Calculated properties

With r²SCAN, we obtain for an unsupported 0.7-nm-thick nanosheet with (001) faces, made of tetragonal Pt2Si (I4/mmm) (5-layer slab, Si-terminated on both sides) a relaxed d_1,2 (top layer = 1) of 1.406 angstrom, a relaxed d_2,3 (top layer = 1) of 1.534 angstrom and a relaxed d_3,4 (top layer = 1) of 1.534 angstrom.